Simulation summary

rev-vdW-DF2 gives the band of the Si-C stretch of CH3 bonded to Si (mixed with the motion of the slab's own bonds; 9 modes per cell) on CH3–Si(111) with one CH3 on every atop site (1.2 nm² cell) a harmonic wavenumber (intensity-weighted mean) of 659 cm-1. r2SCAN+rVV10 predicts that the band of the antisymmetric C-H stretch of CH2 bonded to two C (mixed with the antisymmetric C-H stretch of CH2 bonded to C and Si; one mode per cell) at the reacting site after the step O-H* + Si(nPr)Cl3 → O-Si(nPr)Cl2* + HCl on SiO2 (amorphous, surface OH: 4.1 nm⁻²) (1.5 nm² cell) (remark: such values missed their lab check in r2SCAN+rVV10; one small patch, and a learned potential made the glass; the product may have lower forms) has a harmonic wavenumber of 3035 cm-1, an anharmonic wavenumber (Morse estimate) of 2904 cm-1 and a harmonic wavenumber with D in place of H of 2249 cm-1.